First-principles data

Calculations on Al3Cd2MgSc2 [Immm] with DFT-r2SCAN (remark: doubtful: the cell and its end members may not have kept one structure) yield a mixing energy relative to Mg2ScCd and Al2ScCd in the I4/mmm structure of 17.10 meV/atom.